r2SCAN run on ZrTiN in Pmn21, no. 31 (remark: doubtful: it includes the strain energy of another functional's geometry) finished: formation energy = -1.4 eV per atom
PBE run on HfWN2 in P4/mmm finished: formation energy = -0.8 eV per atom
PBE run on PbSn3S8 in Cmmm, no. 65 finished: formation energy = -0.1 eV per atom
PBE+D3(BJ) run on W3NbSe3Te5 in Pm, no. 6 finished: formation energy = -0.3 eV per atom
PBE+U run on AgFeSbO4 in P4322, no. 95 finished: formation energy = -1.4 eV per atom
PET-OMat-S (machine-learned potential) run on Mo4AlC3 in P63/mmc, no. 194 finished: formation energy = -0.1 eV per atom
PBE run on LaYRu4P4 in C2/m, no. 12 finished: formation energy = -1.0 eV per atom
PBE run on B1-MoN in Fm-3m finished: formation energy = 0.0 eV per atom; vs experiment: MoN (phase not stated): formation enthalpy -0.363 eV/atom
RPBE run on ordered TiGa0.75Al0.25 in Pmmm, no. 47 finished: formation energy = -0.4 eV per atom
PBE run on Ga2Al2N3P in Pmm2, no. 25 (remark: doubtful: it includes the strain energy of another functional's geometry) finished: formation energy = -0.6 eV per atom
MACE-MPA-0 (machine-learned potential) run on MnNiCo6 in P4/mmm finished: formation energy = 0.0 eV per atom
PET-OMat-S (machine-learned potential) run on InBNAs in R3m, no. 160 finished: formation energy = -0.1 eV per atom
PBE+U run on CsCoPO4 in P21, no. 4 finished: formation energy = -2.4 eV per atom
MACE-MPA-0 (machine-learned potential) run on Sn2HfNbO6 in P4/mmm, no. 123 finished: formation energy = -2.3 eV per atom
LAK run on Ni3Sb in P63/mmc (remark: doubtful: it includes the strain energy of another functional's geometry) finished: formation energy = 0.0 eV per atom; vs experiment: Ni3Sb (δ, Pmmn): formation enthalpy -75.3 kJ/mol, or -0.195 eV/atom
PBEsol run on WSi3C4 in P3m1, no. 156 finished: formation energy = 0.1 eV per atom
PBEsol run on HfZrSi2O8 in P-4m2 finished: formation energy = -3.0 eV per atom
PET-MAD-S 1.6 (machine-learned potential) run on KNaPbN2 in P-4m2, no. 115 finished: formation energy = 0.4 eV per atom
LDA run on CrIn2TiO6 in P-6m2, no. 187 finished: formation energy = -2.3 eV per atom
PET-OMat-S+D3(BJ) (machine-learned potential) run on In2Al3B3N8 in Pm finished: formation energy = -0.8 eV per atom
r2SCAN run on Sr4Bi2O in I4/mmm, no. 139 finished: formation energy = -1.7 eV per atom
PBEsol run on GeZnO2 in P4/nmm, no. 129 finished: formation energy = -1.1 eV per atom
r2SCAN run on GaSb11 in Cm, no. 8 (remark: doubtful: it includes the strain energy of another functional's geometry) finished: formation energy = 0.0 eV per atom
LDA run on PbFeZr2O6 in P4/mmm, no. 123 (remark: doubtful: it includes the strain energy of another functional's geometry) finished: formation energy = -2.3 eV per atom